First-principles data

With DFT-r2SCAN, we obtain for an O atom (neighbours Ga at 1.83 Å (which has 4 O), Zn at 1.89 Å (3 O), Zn at 1.97 Å (4 O); 2.54 Å from the defect) at an O vacancy holding one H (charge -1; as H on metal; the missing O was bonded to 1 Ga and 2 Zn; nearest metals Ga at 1.8 Å, Zn at 2.0 Å, Zn at 2.7 Å, Ga at 3.0 Å and Ga at 3.3 Å) in amorphous InGaZnO$_4$ quenched at 3 K/ps (remark: not checked against measurements; a learned potential made the glass; metals trap two of the electrons, and in HSE06 such forms are almost never as stable as charge +1; includes a lasting rearrangement of the glass; without the cell's charged background, about 0.2 eV higher per unit of positive charge; with the core hole its sign may differ) an initial-state chemical shift of the O 1s binding energy from its mean in the defect-free film of -0.38 eV and a ΔE$_B$(O 1s, initial state) with respect to the same site in the defect-free cell of -1.09 eV.